Q: What does r2SCAN+rVV10 give for an Y3Ge4(001)/InGaP2(100) [zincblende (110)] junction?
A: The minimum interfacial distance is 2.59 Å and the interface dipole Δ is -1.62 eV.

Task: estimate the r2SCAN+rVV10 result for orthorhombic NiMg2O3 [Immm, #71].
Answer: formation energy from the elements -2.4 eV/atom

Q: What does HSE06+SOC give for In0.0625Al0.875Ga0.0625P/GaAs0.4375P0.5625 on GaP(001)?
A: The CBO (GaAs0.4375P0.5625 relative to In0.0625Al0.875Ga0.0625P) is 0.532 eV, the VBO (In0.0625Al0.875Ga0.0625P relative to GaAs0.4375P0.5625) is -0.827 eV, the calculated band gap E_g of In0.0625Al0.875Ga0.0625P is 2.15 eV and the calculated band gap E_g of GaAs0.4375P0.5625 is 1.85 eV.

Q: What does r2SCAN+rVV10 give for a magnesium(0001)/NaScO2(0001) junction?
A: The minimum interfacial distance is 3.53 Å and the interface dipole Δ is 1.83 eV.

Task: estimate the r2SCAN+rVV10 with HSE06 band edges result for a RbTbS2(10-11)/magnesium silicide (111) heterostructure, fit 3 (remark: 4f levels left out).
Answer: VBO (RbTbS2 relative to Mg2Si) -2.69 eV and CBO (RbTbS2 relative to Mg2Si) -0.104 eV

Q: What does r2SCAN+rVV10 give for a ScAlN2(100) [wurtzite (11-20)]/dicalcium silicide (100) junction?
A: The work of separation W_sep is 0.935 J m-2, the minimum interfacial distance is 2.28 Å and the interface dipole Δ is 0.925 eV.

Task: estimate the r2SCAN+rVV10 result for a LuRh2(111)/LiPd(10-10) junction.
Answer: work of separation W_sep 3.37 J m-2, minimum interfacial distance 2.50 Å and V_CPD -0.766 eV

Task: estimate the HSE06 result for wurtzite zinc(II) selenide [P63mc, #186].
Answer: valence band complexity factor N_v*K* from HSE06 0.9, HSE06 hole effective mass along the lightest direction 0.69 m0, HSE06 hole effective mass along the heaviest direction 1.13 m0, HSE06 minimum direct VB1–VB2 splitting near the VBM 0.04 eV, assured hole Fermi surface complexity factor (HSE06) 0.9 and assured DOS mass m_d* for holes from HSE06 0.72 m0

Task: estimate the r2SCAN+rVV10 result for a scandium antimonide (100)/strontium orthotitanate (001) junction.
Answer: minimum interfacial distance 1.86 Å and interface dipole Δ 2.23 eV

Q: What does r2SCAN+rVV10 with HSE06 band edges give for a cadmium fluoride (111)/tin dioxide (100) heterostructure?
A: The VBO (CdF2 relative to SnO2) is -1.70 eV and the CBO (CdF2 relative to SnO2) is 0.667 eV.

Task: estimate the r2SCAN+rVV10 with HSE06 band edges result for Ni(001) on In2O3(11−20) (corundum structure).
Answer: electron Schottky barrier -0.553 eV

Task: estimate the r2SCAN+rVV10 with HSE06 band edges result for a zinc thioaluminate (111)/cubic hafnium oxide (111) heterostructure, fit 2.
Answer: VBO (ZnAl2S4 relative to HfO2) 1.74 eV and CBO (ZnAl2S4 relative to HfO2) -0.283 eV

Q: What does r2SCAN+rVV10 with HSE06 band edges give for a thulium(10-10) contact on barium molybdate (101) (remark: this method failed a lab check: a barrier's change between two metals on one substrate; 4f levels left out)?
A: The electron Schottky barrier is 0.619 eV and the hole Schottky barrier is 4.91 eV.

Task: estimate the r2SCAN+rVV10 with HSE06 band edges result for the lanthanum oxyorthosilicate (−101)–iron(110) interface.
Answer: electron Schottky barrier 2.42 eV

Q: What does r2SCAN+rVV10 with HSE06 band edges give for a rubidium auride (100)/tellurium(10-10) heterostructure?
A: The VBO (RbAu relative to Te) is -0.145 eV and the CBO (RbAu relative to Te) is -0.376 eV.

Task: estimate the r2SCAN+rVV10 result for a thorium(100)/Bi2In4S9(100) junction.
Answer: minimum interfacial distance 2.69 Å and interface dipole Δ -1.81 eV